DFT results

RPBE at r2SCAN's lattice gives C on As's site next to a vacancy of As in zinc-blende GaAs (F-43m) (charge 0, C1 symmetry) an average distance between the defect C and its 3 neighbouring Ga atoms in a supercell of 64 lattice sites sampled at a single k-point of 2.031 Å.